compound	symmetry	system	method	result
clean Ru(0001) surface	-	surface Ru atom (bonded to 9 Ru, and to O of the adsorbate; 0.1 Å above the adsorbate-free surface's top heavy atom; one of 3 alike) beside intact adsorbed Hf(OMe)4, surface concentration Γ = 0.99 nm⁻²	r²SCAN+rVV10	shortest bond length Ru-Ru 2.63 Å; longest bond length Ru-Ru 2.76 Å; bond length Ru-O (to the adsorbate) 2.15 Å
tetragonal Cu6Sr2P5	I4/mmm, no. 139	after r2SCAN structural relaxation	hybrid DFT (HSE06)	mean Fermi velocity 6.73 ×10⁵ m/s